* rutile (titania), Os_Ti, net magnetization 0 μB (q = +4), 1 μB (q = +3): HISS (remark: an unsure charge correction; depends on the cell's size; this method missed its lab check) trap level E_t − E_v (+4/+3) 0.78 eV, trap depth E_c − E_t (+4/+3) 3.38 eV
* gaseous W(NtBu)(NMe2)2, name: (tert-butylimido)bis(dimethylamido)tungsten: G0W0@ωB97X-D3(BJ)//ωB97X-D3(BJ) (remark: not checked against measurements) vertical ionization energy from occupied level 13 (counted from the HOMO, degenerate levels as one) 15.0 eV, vertical ionization energy from occupied level 14 (counted from the HOMO, degenerate levels as one) 15.2 eV, vertical ionization energy from occupied level 15 (counted from the HOMO, degenerate levels as one) 15.6 eV, vertical ionization energy from occupied level 16 (counted from the HOMO, degenerate levels as one) 15.6 eV, vertical ionization energy from occupied level 17 (counted from the HOMO, degenerate levels as one) 16.3 eV, vertical ionization energy from occupied level 18 (counted from the HOMO, degenerate levels as one) 17.5 eV
* aqueous cleavage of the Hf-N bond of Hf(NH2)3-NHHf(NH2)3 (a cluster model of a nitrogen-rich nitride of Hf) by HF2⁻, plus 3 explicit H2O, etchant conc. 1 M, route beginning with attachment of the incoming group to the metal: ωB97M-V/SMD//B3LYP-D4 (remark: this method missed its lab check; includes the metal's uptake of water; the metal may hold too few waters; forms with a further bridge, which can be much lower, were left out) ΔG(isolated reactants → H-transfer TS4) at 25 °C -397.5 kJ/mol, fourth-intermediate Gibbs energy measured from the separated reactants, with the bond whole and a new group other than water on the metal, 25 °C -419.3 kJ/mol, relative Gibbs energy of transition state 5 (Hf–N scission, 25 °C, separated reactants = 0) -385.2 kJ/mol
* AlSb(110) surface without adsorbates, neutral C atom on Sb's site, cell cross-section 1.61 nm² parallel to the surface: r²SCAN+rVV10 mean C–host bond length ⟨d⟩ at a site in the outermost atomic layer 1.97 Å, mean C–host bond length d_avg at a site in the second atomic layer 2.01 Å, average bond length between C in the third atomic layer and its host neighbors 2.03 Å, d̄_C-host, fourth atomic layer 2.03 Å, mean bond length ⟨d(C–host)⟩ for C at a site in the 6th atomic layer 2.04 Å
* reaction 3 Hf(N(CH3)2)3Cp(g) + 4 NH3(g) → Hf3N4(s) + 3 CpH(g) + 9/2 C2H4(g) + 9 HCN(g) + 18 H2(g): rev-vdW-DF2 (remark: this method missed its lab check, putting depositions too far uphill) reaction energy without zero-point or thermal corrections 21.57 eV, Gibbs free energy change at 200 °C for gaseous reactants and products each at 1 bar -1.00 eV, Gibbs free energy change at 300 °C for gaseous reactants and products each at 1 bar -4.70 eV, Gibbs free energy change at 400 °C for gaseous reactants and products each at 1 bar -8.42 eV
* amorphous gallium-zinc oxide (1:1 Ga:Zn), Ga atom (bonded to 4 O and 1 H; to 5 O without the defect; 1.73 Å from the defect) at an O vacancy holding one H (charge -1; as H on metal; the missing O was bonded to 1 Ga and 3 Zn; nearest metals Zn at 1.7 Å, Ga at 1.7 Å, Zn at 1.8 Å, Zn at 2.1 Å and Zn at 3.7 Å): HSE06 on r²SCAN geometries (remark: such values missed their lab check; a learned potential made the glass; it may ionize in a larger cell; metals trap two of the electrons) ⁷¹Ga C_Q 11.0 MHz
* La substituting for Hf at the (101) twin boundary in monoclinic HfO2, substituting on the most open Hf site, charge -1, one solute atom per 0.82 nm²: DFT (r2SCAN) (remark: not checked against measurements; no finite-size charge correction) impurity segregation energy with respect to a substitutional lattice site in bulk HfO2 (negative if bound) -0.83 eV
* SiH(CH3)3/Pt(111): detailed balance with unit sticking on r²SCAN+rVV10//rev-vdW-DF2 (remark: the same calculation in rev-vdW-DF2 missed its lab check on binding energies) log10 of the desorption rate constant in s⁻¹ at 200 °C 8.4, log10 of the desorption rate constant in s⁻¹ at 300 °C 9.6, log10 of the desorption rate constant in s⁻¹ at 400 °C 10.4
* layered hexagonal (held flat) Zn0.67Mg0.33O with Ge on 4.17% of the cation sites and compensating vacancies on 4.17% of the cation sites, stress-free, one quasi-random Zn28Mg16Ge2O48 cell: r²SCAN+rVV10 (remark: not checked against measurements) relative energy with respect to the wurtzite phase 10.0 meV per formula unit
* HZO (HfZrO4) (Cmmm), Re_Zr: DD-RSH-CAM (remark: a charge may not be stable; the carriers may be the host's own) lowest value of q among the stable charge states -3 e
* dissociation of adsorbed MoF5 into adsorbed MoF4 and F on NH-precovered Mo(110) (10.7 NH per nm²), 1.12 nm² of surface per periodic cell: rev-vdW-DF2 (remark: the barrier may be too high, as the path starts above the reactants' lowest state; the saddle has no imaginary mode on a rigid slab; the layer rearranges into a higher form than its reference, and a lower one may exist) length of the breaking Mo-F bond in the transition state 3.01 Å, net atomic Bader charges summed over the adsorbate in the transition state -1.47 e, zero-point energy contribution to the forward activation barrier -0.01 eV
* CH3NHC* on Co/Si-terminated CoSi2(110): rev-vdW-DF2 shortest C–Co bond length between adsorbate and surface 1.84 Å, shortest C–Si bond length between adsorbate and surface 1.87 Å, longest C-N bond length in the adsorbate 1.46 Å, intra-adsorbate N–H bond length 1.02 Å, intra-adsorbate C–H bond length 1.10 Å
* clean nickel (111) surface, ordered monolayer of the phosphonic acid C12H27O3P (R-PO(OH)2 → RPO3* + H2, R = dodecyl), 3.85 × 10¹⁴ molecules/cm², 1 per cell: optB88-vdW on rev-vdW-DF2 geometries (remark: not checked against measurements; noisy by about 0.05 eV) bare-substrate work function 5.39 eV
* TaN(001)/amorphous Al2O3/TaN(001) with an excess of 4.8 O atoms nm⁻², Ta atom (bonded to 1 O at 2.08 Å, 5 N at 2.13 to 2.36 Å and 1 F at 2.18 Å; bonded to the added F; in the electrode's outer plane) at interstitial F (2.0 Å into the amorphous Al2O3 from the electrode's outer plane) in a stack: DFT (r2SCAN) (remark: one small model of the interface; the stack has a lower, rebuilt form) tantalum net charge from Bader partitioning of the ground-state density 2.24 e
* rhodium aluminide (RhAl) (Pm-3m), Ar_i, Ar partial pressure 1 bar, compound phases not considered: RPBE on rescaled r²SCAN geometries (remark: not checked against measurements; the small cell strains the interstitial, raising its energy) log₁₀ c_eq (dissolved Ar atoms per host atom, T = 100 °C) -180.0, log₁₀ c_eq (dissolved Ar atoms per host atom, T = 400 °C) -102.6, log₁₀ c_eq (dissolved Ar atoms per host atom, T = 800 °C) -66.7
* Ge(100)-2×1 with both atoms of every dimer capped by a single H, reaction Ge-H* + AlMe3 → Ge-Me* + AlHMe2 (ligand's swap with surface hydrogen), cell cross-section 1.28 nm² parallel to the surface: HSE06-D3(BJ)//r²SCAN+rVV10 (remark: not checked against measurements) pre-reaction adsorption energy, negative when bound -0.71 eV, energy change on going from the separated reactants to the separated products 0.13 eV, ΔE_rxn from the separated reactants to the adsorbed products, prior to desorption -0.63 eV, energy needed to release the adsorbed product into the gas phase 0.76 eV
* splitting of the SiHF-Si bond by NH2O⁻ at a (100)-type edge atom of a water-solvated ten-atom silicon cage with dangling bonds saturated by hydrogen, 3 additional explicit water molecules, 1 M etchant, associative mechanism: ωB97M-V/SMD//B3LYP-D4 (remark: this method missed its lab check) G_rel of the reactant complex (RC) at 25 °C, with the infinitely separated reactants set to zero 12.6 kJ/mol, G_rel of the 1st intermediate (adduct, T = 25 °C, referenced to separated reactants) -46.3 kJ/mol, free energy of the Si–O bond-forming/H-transfer transition state TS2 at 25 °C relative to the reactants at infinite separation 7.6 kJ/mol, ΔG of the second intermediate vs. separated reactants (adduct, 25 °C) -17.6 kJ/mol, relative Gibbs energy of transition state 3 (separated reactants = 0), Si–Si bond cleavage, 25 °C -16.8 kJ/mol, G(Int3) − G(separated reactants) at 25 °C (Int3: bond cleaved, new group on the centre) -41.6 kJ/mol
* monoclinic ZrO2 (P21/c), Cr on Zr's site, charge -1, spin 3/2, about C1 symmetry, nucleus: Zr with 7 O at 2.05 to 2.27 Å, 3.12 Å from the atom with the most spin: hybrid DFT (HSE06) integrated spin magnetization in the atom's Voronoi volume 0.002 electrons, atomic s spin population ρ_s (PAW sphere) 0.002 electrons, d-orbital spin population in the atom's PAW sphere 0.001 electrons
* short-circuited Ni(001)/Hf0.5Zr0.5O2(001)/Ni(001) capacitor with the film in the ferroelectric Pca2_1 phase, 10-cation-layer film, cation-ordered, fcc Ni electrodes strained to the film's lattice, monodomain, sharp interfaces, polarization referenced to the cubic fluorite phase: LDA on r²SCAN+rVV10 geometries (remark: not checked against measurements) normal component of the electric field within the film (negative if directed against the polarisation) 2.0 MV/cm
* A-type lanthanum(III) oxide, Si_La–Vac_La complex, charge -2, C1 but nearly Cs symmetry, local vibrational mode: the highest of 5, mainly a stretch of O-Si: PBEsol at r²SCAN's lattice (remark: its lab check passed, but had no case like this) harmonic wavenumber 849 cm-1
* Cu (Fm-3m), randomly placed Rh atoms on Cu sites, 12.0 per 100 lattice sites, atoms at rest, averaged over directions: r²SCAN + Kubo-Greenwood on PBEsol geometries residual (zero-temperature) resistivity 41.5 uOhm cm, residual electrical resistivity normalized by defect concentration 3.5 μΩ cm per % of sites
* gas-phase protolysis Rh(EtCp)(cod) + HCOOH → Rh(HCOO)(cod) + EtCpH, EtCpH: 1-ethylcyclopentadiene, cod: 1,5-cyclooctadiene: transition-state theory with Eckart tunneling on PBE0-D3(BJ)//ωB97X-D3(BJ) (remark: the same calculation in ωB97M-V missed its lab check on rates; part of the path wasn't followed, so the barrier may be higher) common logarithm of the high-pressure limiting rate coefficient in cm³ molecule⁻¹ s⁻¹ at 100 °C -27.9, common logarithm of the high-pressure limiting rate coefficient in cm³ molecule⁻¹ s⁻¹ at 200 °C -25.3, common logarithm of the high-pressure limiting rate coefficient in cm³ molecule⁻¹ s⁻¹ at 300 °C -23.5, common logarithm of the high-pressure limiting rate coefficient in cm³ molecule⁻¹ s⁻¹ at 400 °C -22.2
* clean tantalum (110) surface, ordered monolayer of the carboxylic acid C12H24O3 (R-COOH → RCOO* + ½ H2, R = 11-hydroxyundecyl), 5.21 × 10¹⁴ molecules/cm², 2 per cell: rev-vdW-DF2 (remark: this kind of calculation missed its lab check; a carboxylate has bent over, and binds through its carbon too) monolayer thickness (top atom of the uncoated surface to top atom of the molecules, excluding H) 16.9 Å
* hydroxylated α-Al2O3(0001) (15.3 bridging OH/nm²), gain peak (mostly the O-H stretch of OH bonded to two Al) in the infrared difference spectrum (after less before, reacting groups only, field normal to the surface, 20 cm-1 line width) of the step O-H* + (O)2HfCl2* → (O)3HfCl* + HCl (earlier: HfCl4 binds at O-H and loses Cl as HCl, then the grafted group loses Cl as HCl to another O-H), cell covering 1.4 square nanometres: r²SCAN+rVV10 (remark: not checked against measurements; the product may have lower forms) IR intensity gain per cell, expressed as a single line of equal peak height 16 km/mol